First-principles data

1. Ga2O3 in the amorphous phase, Ga atom (with a share of the trapped electrons; neighbours O at 1.92, 1.95 and 1.97 Å; H at 1.95 Å; nearest metal Ga at 2.48 Å; 1.46 Å from the defect) at an O vacancy holding one H (charge -1; as H on metal; the missing O was bonded to 3 Ga; nearest metals Ga at 1.5 Å, Ga at 1.8 Å, Ga at 2.2 Å, Ga at 3.3 Å and Ga at 3.4 Å): LAK ΔSCF on r²SCAN geometries (remark: not checked against measurements; a learned potential made the glass; metals trap two of the electrons; without the cell's charged background, about 0.2 eV higher per unit of positive charge) ΔE_B(Ga 2p) with respect to the pristine-film Ga average -0.48 eV
2. amorphous Ga-Zn oxide (Ga:Zn = 5:1), Ga atom (with a share of the trapped electrons; neighbours O at 1.87, 1.88 and 1.91 Å; nearest metal Ga at 2.43 Å; 2.99 Å from the defect) at interstitial H (charge -1; as a hydroxyl; nearest metals Ga at 2.4 Å, Ga at 2.5 Å, Ga at 2.8 Å, Ga at 3.0 Å and Ga at 3.2 Å): r²SCAN ΔSCF (remark: not checked against measurements; a learned potential made the glass; metals trap two of the electrons; includes a lasting rearrangement of the glass; without the cell's charged background, about 0.2 eV higher per unit of positive charge) ΔE_B(Ga 2p) with respect to the pristine-film Ga average -1.10 eV
3. indium gallium oxide (amorphous, 1 In per 2 Ga), Ga atom (with a share of the trapped electrons; neighbours O at 1.85, 1.86 and 2.00 Å; nearest metal In at 2.79 Å; 1.47 Å from the defect) at an O vacancy (charge 0; the missing O was bonded to 2 In and 1 Ga; nearest metals Ga at 1.5 Å, In at 1.8 Å, In at 2.3 Å, Ga at 3.4 Å and Ga at 3.4 Å): r²SCAN ΔSCF (remark: not checked against measurements; a learned potential made the glass) ΔE_B(Ga 2p) with respect to the pristine-film Ga average -0.43 eV